Simulation summary

crystal & case & functional & remark & ⁶⁷Zn quadrupole coupling C_Q (eQV_zz/h) [MHz] & η$_{Q}$ \\
\hline
amorphous GaZnO_x (Ga/Zn = 1/5) & Zn atom (bonded to 4 O; 2.82 Å from the defect) at interstitial H (charge -1; as H on metal; nearest metals Zn at 1.7 Å, Zn at 1.8 Å, Zn at 2.8 Å, Zn at 3.3 Å and Zn at 3.4 Å) & r2SCAN meta-GGA & such values missed their lab check; a learned potential made the glass; usually not the lowest form at this charge & -33.5 & 0.47 \\